Simulation summary

With DD-PBE0 + transition-state theory with r²SCAN prefactors, we obtain for an O vacancy in amorphous InGaZnO4 (168-atom sample no. 6) (remark: a learned potential made the glass; not checked against measurements) a log₁₀(D / cm² s⁻¹) at 100 °C for EF = E_CBM, including trapping at q = 0 of -23.5, a log₁₀(D / cm² s⁻¹) at 200 °C for EF = E_CBM, including trapping at q = 0 of -18.5, a log₁₀(D / cm² s⁻¹) at 300 °C for EF = E_CBM, including trapping at q = 0 of -15.2 and a log₁₀(D / cm² s⁻¹) at 400 °C for EF = E_CBM, including trapping at q = 0 of -12.9.